1T-TaS₂, pressure: 4 GPa by DFT (LDA) => electronic density of states near the Fermi level (within about 0.2 eV) 0.417 states/eV per atom, mean Fermi velocity ⟨vF⟩ 6.245 10⁵ m/s